DFT results

Crystal & Space group & System & Method & Result \\
\hline
K$_{2}$PdNiH$_{6}$(11$\bar{2}$0) & P$\bar{3}$m1 & film thickness 11.2 Å & GAM & vacuum work function 2.37 eV \\
PtPd$_{2}$Te$_{6}$(10$\bar{1}$1) & R$\bar{3}$ & film thickness 11.3 Å & HSE06 & DOS near E$_{F}$ (about ±0.2 eV) 0.299 states/eV per atom \\
SrHfPt & P4/nmm & Sc incorporated on the Hf sublattice, 1 out of 8 & PET-OMat-S (machine-learned potential) & substitution energy E$_{sub}$ -0.25 eV \\
W$_{3}$FeB$_{3}$ & Cmcm & Mo incorporated on the W sublattice (15-fold site), 1 out of 18 & PBEsol & DOS near E$_{F}$ (about ±0.4 eV) 0.519 states/eV per atom \\